DFT results

When the etch step (*Si)SiCl3 + Cl2(g) → *SiCl + SiCl4(g) (Cl2 breaking the last Si-Si back bond; once the site has reacted with 2 Cl2) on Cl-terminated Si(100)-(2×1), one Cl per dimer atom (1.18 nm² cell) is calculated with r²SCAN+rVV10 (remark: includes the strain of a crowded layer), the ZPE(separated products) − ZPE(separated reactants) is 0.05 eV.
When the reaction SiH2CH3* → SiH(CH3)* + H* (decomposition of an adsorbed fragment; the group's H moves to a surface Si atom that is three or more bonds from its site, and its Si atom bonds to a surface Ge atom that is two bonds from its site) at the two atoms of one dimer (Si-SiH2CH3 and Si-H) on otherwise clean Si₀.₅Ge₀.₅(001)-2×1 with its in-plane lattice constant fixed to that of Si (strain −2.0%) (2.36 nm² cell) is calculated with r²SCAN+rVV10 (remark: a state with two lone dangling bonds may have a lower, spin-polarized form; one random arrangement of the alloy), the ΔZPE of reaction is 0.00 eV.